- CaZnMg₂O₄ in Pmm2, No. 25: rigid-ion Morse (force field) alloy formation enthalpy from the Pmmn parent compounds CaMgO₂ and ZnMgO₂ 62.49 meV per atom